Computed values

formula, symmetry, case, functional, remark, highest phonon wavenumber at q = 0 (without LO–TO splitting) [cm-1]
Sr2Ag2Al, Immm, -, PBEsol, without LO-TO splitting, 232
ScRbO2, P6_3/mmc, -, r2SCAN+D3(BJ)-ATM, without LO-TO splitting, 616
In3AlAs2Sb2, Pmm2, +3% axial strain along [010] at fixed cross-section, PBEsol, without LO-TO splitting, 307
Pt4Si3Ge, Pm, "-3% uniaxial strain along [001], other dimensions held", PET-MAD-S 1.6 (machine-learned potential), without LO-TO splitting, 394